Computed values

Q: What does r2SCAN+D3(BJ) give for a freestanding sheet of Zr2HfS6 (P-31m) (1L)?
A: The cleavage energy E_cl is 0.3 J m-2.

Q: What does rVV10 give for a freestanding sheet of PbI2 (P3m1) (4 layers thick)?
A: The cleavage energy E_cl is 0.3 J m-2.

Task: estimate the LDA result for a sheet of Zr4S7Se (Cm) (2 layers).
Answer: cleavage energy E_cl 0.3 J m-2

Task: estimate the HSE06+D3 result for a freestanding sheet of RhPoBr (C2/m) (2 layers thick).
Answer: cleavage energy E_cl 0.3 J m-2